Simulation summary

Calculations on ordered SnTe0.5S0.5 (space group Pmc21) with GGA-PBE yield a net spin moment of 0.00 μB per atom.
With GGA-PBEsol, we obtain for YScS2 (space group R-3m) a resistivity of a square wire of width 8 nm at 300 K of 35.7 μΩ·cm.
Calculations on La2MgZrO6 (space group P21/m) with r²SCAN yield a formation energy from the elements of -3.58 eV atom⁻¹.
With HSE06+D3, we obtain for GaSeI (space group R3m) a formation energy from the elements of -0.61 eV atom⁻¹.
With r²SCAN, we obtain for La2C2I (space group C2/m) an electrical resistivity of a square nanowire 8 nm wide at 300 K (r2SCAN) of 35.7 μΩ·cm.
With r²SCAN, we obtain for ThRh (space group Cmcm) a density of 11.99 g/cc, an energy relative to competing phases of -131 meV/atom, a cohesive energy per atom of 6.69 eV atom⁻¹ and a DOS at E_F of 0.58 per eV per atom.
With phonons alone in PBEsol, at 300 K, we obtain for Li2Al5H (space group R-3m) an electron MFP at 300 K of 13.1 nm.
With r²SCAN+D4, averaged at 300 K, we obtain for Cd7Se6Br2 (space group P-4m2) a direction-averaged hole mass of 1.04 mₑ.
Calculations on K2PtAt6 (space group Fm-3m) with r²SCAN+rVV10 yield a net spin moment of 0.00 μB per atom.
Calculations on CaMgPd (space group Pnma) with r²SCAN yield a density of 4.23 g/cc, an energy relative to competing phases of -22 meV/atom, a cohesive energy per atom of 3.23 eV atom⁻¹ and a DOS at E_F of 0.40 per eV per atom.
Calculations on SrPb3GeSe5 (space group Cm) with HSE yield a calculated smallest direct gap of 1.51 eV.
Calculations on Mg2IrH3 (space group Fmmm) with GGA-PBEsol yield a formation energy from the elements of -0.42 eV atom⁻¹.
Calculations on CrSe (space group P42/mmc) with r²SCAN+rVV10 yield a highest hole effective mass in any crystal direction of 1.33 mₑ, an energy separation to the next band at the valence band maximum of 0.39 eV, a smallest vertical gap to the next band up among states near the conduction band edge of 0.06 eV and a smallest separation ΔE_min to the next band for near-edge hole states of 0.30 eV.
With r²SCAN, we obtain for Nb6AuCd (space group Pm-3) a V/N of 18.1 Å^3/atom.
With r²SCAN, we obtain for ThPd (space group Cmcm) a net spin moment of 0.00 μB per atom.
Calculations on hexagonal antiperovskite Ba3SbN with r²SCAN+rVV10 yield a density of 5.59 g/cc, an energy relative to competing phases of -148 meV/atom and a cohesive energy per atom of 3.99 eV atom⁻¹.